Calculated properties

1. Li3Cs2I5(010) surface (C2/m), 9.3 Å thick: HSE ionization potential 6.37 eV